Simulation summary

When the (210) surface plane of LBO (LiB<sub>3</sub>O<sub>5</sub>) (No. 33) is calculated with DFT-r2SCAN, the γ<sub>surf</sub> is 0.82 J/m2.
We ran DFT-r2SCAN on a (10-12)-oriented hexagonal Sc<sub>4</sub>ZrNb<sub>3</sub>Al<sub>6</sub> surface (No. 183) and found that its γ<sub>surf</sub> is 1.93 J/m2.